[r2SCAN+rVV10] hexagonal Ho(101̄0) on top of cubic CdS(110): shortest distance across = 2.60 Å, interface dipole = -0.892 eV
[r2SCAN+rVV10 with HSE06 band edges] orthorhombic WP₂(010)/trigonal ZrS₂(0001) (remark: this method failed a lab check: a barrier's change between two metals on one substrate): electron barrier = 0.244 eV, hole barrier = 1.43 eV
[r2SCAN with HSE06 band edges] Pt₃Ru on a-SiO₂ (remark: a learned potential made the glass; doubtful): hole barrier = 4.21 eV
[r2SCAN+rVV10 with HSE06 band edges] single-layer arsenene on a Co(101̄0) electrode (remark: the sheet didn't stay whole; this method failed a lab check: a barrier's change between two contacts, against spectra): electron barrier = 0.788 eV, hole barrier = 1.32 eV
[DFT (r2SCAN)] HfZn₅ (Cmmm): density = 9.11 g/cm³, energy above competing phases = 52 meV/atom, cohesive energy = 2.43 eV/atom, states at Fermi level = 0.32 per eV per atom
[r2SCAN+rVV10 with HSE06 band edges] cubic MgO(100) covered by orthorhombic Cu₂ZnSiS₄(010): valence offset (film less substrate) = 0.405 eV, conduction offset (film less substrate) = -3.59 eV
[DFT (r2SCAN)] Zr₄N₃ (C2/m): shear modulus = 111 GPa, Young's modulus = 284 GPa
[r2SCAN+rVV10] cubic HfW₂(111) on top of hexagonal BeO(0001)A: shortest distance across = 2.29 Å, interface dipole = 1.01 eV
[r2SCAN+rVV10] Pm-3m ZrRu(110) on P213 RuSi(110): shortest distance across = 2.27 Å, interface dipole = -1.01 eV
[r2SCAN+rVV10 with HSE06 band edges] cubic Au(111)/rhombohedral Th₃N₄(0001) (remark: this method failed a lab check: a barrier's change between two metals on one substrate): electron barrier = 1.34 eV, hole barrier = 0.890 eV
[r2SCAN+rVV10] trigonal MgCl₂(0001) on top of rhombohedral AlF₃(0001): work of separation = 0.124 J/m², shortest distance across = 2.99 Å, interface dipole = -0.0218 eV
[DFT (r2SCAN)] TiTaSi (Fddd): net moment = 0.00 μB/atom